Calculated properties

r2SCAN+rVV10 run on Rb₂Cd₂O₃ (P2₁/c) finished: magnetic moment = 0.00 μB per atom